DFT results

ThOsIrSi2 (P4/nmm) | r2SCAN | density: 12.81 g cm⁻³ | decomposition energy (negative if stable): 19 meV per atom | atomization energy per atom: 7.06 eV per atom | total DOS at the Fermi energy: 0.47 per eV per atom
Ni2RhZn2 (Cmmm, #65) | r2SCAN | formation energy: -0.24 eV per atom
YAg (Pm-3m), (110) surface | PBE | γ_surf: 0.98 J/m2
LiGaO2 (Pna21) | r2SCAN+rVV10 | DOS effective mass of electrons mde: 0.41 m0 | minimum directional electron effective mass: 0.41 m0 | effective electron mass mn* in the direction of largest mass: 0.44 m0 | splitting between the lowest and next conduction bands at the conduction band minimum: 3.45 eV | density of states effective mass of holes mdh: 2.38 m0 | effective hole mass mh* along the direction of smallest mass: 0.91 m0